With DFT-r2SCAN, we obtain for an O atom (bonded to 1 In and 2 Ga; 2.79 Å from the defect) at interstitial H (charge -1; as a hydroxyl; nearest metals Zn at 2.5 Å, Ga at 2.6 Å, In at 2.7 Å, Zn at 2.8 Å and Ga at 3.0 Å) in low-density amorphous InGaZnO₄ (5.53 g/cm³) (remark: not checked against measurements; a learned potential made the glass; the structure isn't a minimum in HSE06; metals trap two of the electrons, and in HSE06 such forms are almost never as stable as charge +1; includes a lasting rearrangement of the glass; without the cell's charged background, about 0.2 eV higher per unit of positive charge; with the core hole its sign may differ) an initial-state chemical shift of the O 1s binding energy from its mean in the defect-free film of 0.44 eV and an initial-state contribution to the O 1s binding energy shift, referenced to the same atom with no defect present of 0.18 eV.